DFT results

Compound & Symmetry & System & Method & Remark & Static dielectric constant & measured \\
\hline
Ba1 O6 Pt1 S1 & P312, trigonal & - & r2SCAN & - & 10.3 & - \\
Bi1 La1 Na2 S3 Te1 & Pm, monoclinic & -0.5% uniaxial strain along [001] & PBEsol & - & 24.7 & - \\
ordered ZnSe0.25Te0.75 & Amm2, orthorhombic & - & PBEsol & doubtful & 11.6 & - \\
Ba2 C1 I2 N2 & C2/m, monoclinic & - & PBEsol & - & 9.3 & - \\
Ca1 Mg1 P2 Sr1 & Cmc21, orthorhombic & - & r2SCAN & - & 14.7 & - \\
Bi2 O6 Pb1 Sn1 & R3, rhombohedral & - & r2SCAN & - & 42.8 & - \\
LaYV2O8 & I-4m2 & at 12 GPa & r2SCAN & - & 10.3 & - \\
ZnS & P63mc & +3% biaxial strain in the (0001) plane & PBEsol & - & 9.6 & unstrained ZnS (phase not stated): static permittivity = 8.3 (bulk value) \\
As1 Rh1 Se1 & P213, cubic & at 20 GPa & r2SCAN & - & 20.6 & - \\
Br3 Cd1 Cl3 Rb1 Sb1 & P1, triclinic & -1.6% uniaxial strain along [100] & PBEsol & - & 10.9 & - \\
ilmenite CdSnO3 & R-3 & - & PBEsol & doubtful & 12.8 & - \\
Ba1 Ca1 S4 Sr2 & P2/m, monoclinic & - & r2SCAN & - & 12.7 & - \\
CsH2As & Amm2 & - & r²SCAN+D3(BJ) & - & 8.3 & - \\
Ba1 La2 O6 Sn1 & R3, rhombohedral & - & PBEsol & - & 18.9 & - \\
Br1 H1 I1 Rb1 & Pm, monoclinic & - & PBEsol & - & 6.3 & - \\
Ba4Tl3InSb4 & Cm & - & PBEsol & doubtful & 18.8 & - \\